Simulation summary

Calculations on As2 Cr1 K2 Na1 (Ibam, no. 72) with DFT-r2SCAN yield a net magnetic moment μ of 0.50 μB per atom. With r2SCAN+rVV10, we obtain for Ag1 Cl6 Rb2 Sc1 (Fm-3m, no. 225) a net magnetic moment μ of 0.00 μB per atom. Calculations on As7 Na2 Ni12 (P-6, no. 174) with DFT-r2SCAN yield a calculated density of 7.54 g/cc, an energy relative to competing phases of 3 meV per atom, a cohesive energy of 4.06 eV per atom and an electronic DOS g(EF) of 0.55 per eV per atom. With DFT-r2SCAN, we obtain for Hf2 In1 Pd2 (P4₂/mnm, no. 136) (no spin) a calculated density of 12.05 g/cc, a cohesive energy of 5.35 eV per atom and an electronic DOS g(EF) of 0.509 per eV per atom.